{"compound": "SrPdGa", "space_group": "P-6m2", "method": "vdW-DF3-opt1", "remark": "doubtful", "average Fermi velocity [10⁵ m/s]": 5.251}
{"compound": "tetragonal strontium dicarbide", "space_group": "I4/mmm", "system": "(110)-plane biaxial strain: -1.2%", "method": "PBEsol0", "calculated band gap [eV]": 3.55}
{"compound": "Ag2HgSiSe4", "space_group": "Pmn21", "method": "MACE-MPA-0 (machine-learned potential)", "volume per atom [Å³/atom]": 26.9}
{"compound": "Ca3Ag", "space_group": "P-6m2", "method": "MACE-MPA-0 (machine-learned potential)", "volume per atom [Å³/atom]": 36.4}
{"compound": "Na3Cu2AuC6", "space_group": "C2/m", "method": "r2SCAN meta-GGA", "conduction-band effective mass [m_e]": 0.31}
{"compound": "ReFe2Ni", "space_group": "P4/mmm", "system": "P = 2.5 GPa", "method": "PET-OMat-S (machine-learned potential)", "remark": "doubtful: it relaxed to a cell whose proportions differ from the given one's by over 8%", "volume per atom [Å³/atom]": 11.5}
{"compound": "KCa4Sb3", "space_group": "P4/mmm", "method": "HSE06 hybrid DFT", "C44 [GPa]": -6.49}
{"compound": "Ag2HgGeS3Te", "space_group": "Cm", "system": "-1.5% biaxial strain in the (001) plane", "method": "r2SCAN meta-GGA", "energy difference ΔE with respect to the unstrained lattice [meV atom⁻¹]": 1.714, "average in-plane normal stress (+ tensile, − compressive) [GPa]": -0.748}
{"compound": "Al7P2Bi3Sb2", "space_group": "R3m", "method": "r2SCAN meta-GGA", "volume per atom [Å³/atom]": 27.8}
{"compound": "KMgAs", "space_group": "P4/nmm", "method": "r2SCAN meta-GGA", "volume per atom [Å³/atom]": 26.7}
{"compound": "NiAlGe", "space_group": "F-43m", "method": "DFT (PBEsol)", "intrinsic resistivity at 300 K [μΩ cm]": 7.1}
{"compound": "IrNiCu", "space_group": "I4mm", "system": "P = 5 GPa", "method": "r2SCAN+SOC", "volume per atom [Å³/atom]": 12.0}
{"compound": "NaInGeF6", "space_group": "P312", "method": "r2SCAN meta-GGA", "volume per atom [Å³/atom]": 16.9}
{"compound": "ordered CdSi0.5Ge0.5P0.5Sb0.5As", "space_group": "P1", "method": "DFT (PBEsol)", "remark": "doubtful: the gap is so narrow that the bands may be inverted", "conduction-band effective mass [m_e]": 0.03}
{"compound": "Cs2MgI2Cl2", "space_group": "I4/mmm", "system": "[100] axis strained uniaxially by -1.5%", "method": "DFT (PBEsol)", "volume per atom [Å³/atom]": 35.6}
{"compound": "Ta4CO", "space_group": "C2/m", "system": "constrained to the Ta4CN lattice", "method": "SevenNet-0 (machine-learned potential)", "remark": "without LO-TO splitting", "ω_max(Γ) [cm⁻¹]": 639}
{"compound": "CaPt6B2", "space_group": "P6/mmm", "method": "SevenNet-0 (machine-learned potential)", "Hill-averaged shear modulus GH [GPa]": 23.94, "Young's modulus (Voigt–Reuss–Hill average) [GPa]": 68.38, "C11 [GPa]": 219.1, "C12 [GPa]": 128.9, "C13 [GPa]": 108.3, "C33 [GPa]": 306.6}
{"compound": "V3Zn6Al2Ga", "space_group": "C2/m", "method": "DFT (PBEsol)", "speed of sound (longitudinal, polycrystalline) [km s⁻¹]": 6.066, "vt (polycrystal) [km s⁻¹]": 3.580, "θD^el [K]": 495.6}
{"compound": "FeCo4Mn", "space_group": "P6/mmm", "system": "[0001] axis strained uniaxially by -2.4%", "method": "PBEsol+DMFT", "largest local d moment surviving at long times in the paramagnet [Bohr magnetons]": 1.350, "max. d-shell μ_inst [Bohr magnetons]": 2.509, "m*/m_band": 2.008}
{"compound": "Hf2Sn", "space_group": "I4/mcm", "system": "on the lattice of Hf2Ge", "method": "r2SCAN meta-GGA", "ρph(300 K) in the ab plane [μΩ cm]": 27.19, "c-axis resistivity due to electron-phonon scattering at 300 K [μΩ cm]": 12.08, "electron-phonon coupling parameter": 0.209, "mean free path of electrons at 300 K [nm]": 13.72}
{"compound": "Cs2SiS3", "space_group": "C2/m", "method": "SCAN0", "calculated smallest valence-to-conduction band gap at the same k-point [eV]": 5.018}
{"compound": "LiNbO3-type magnesium metastannate", "method": "PBE0-1/3", "calculated smallest valence-to-conduction band gap at the same k-point [eV]": 5.790}
{"compound": "InAl2As2Sb", "space_group": "Pm", "method": "SOGGA11", "remark": "without LO-TO splitting", "ω_max(Γ) [cm⁻¹]": 369}
{"compound": "Zr3SeS5", "space_group": "R3", "method": "PET-OMat-S+D3(BJ) (machine-learned potential)", "volume per atom [Å³/atom]": 22.3}